DFT results

When sample 4 of the contact of amorphous Ti0.33Si0.67 on silicon with Si replaced by In at plane 2, site 2 (4 Si neighbours) is calculated with DFT (r2SCAN), the dopant-induced volume change ΔV is 5.19 Å3, the E_res after dopant removal is 0.0013 eV and the size of the volume change retained after the dopant is taken out is 0.12 Å3.
When Ga substituting for Si in atomic layer 2 of the interface between amorphous Ti0.50Si0.50 and Si (site 2, coordinated by 1 Ti and 4 Si, sample 7) is calculated with DFT (r2SCAN), the dopant-induced volume change ΔV is -1.24 Å3, the E_res after dopant removal is 0.0011 eV and the size of the volume change retained after the dopant is taken out is 0.18 Å3.
We ran DFT (r2SCAN) on a substitutional indium impurity at the Si0.5Ge0.5/amorphous Ti0.33(Si,Ge)0.67 junction (sample 4, atomic plane 3, germanium site 4, adjacent to 1 titanium, 1 germanium and 3 silicon atoms) and found that its dopant-induced volume change ΔV is 6.50 Å3, its E_res after dopant removal is 0.00042 eV and its size of the volume change retained after the dopant is taken out is 0.081 Å3.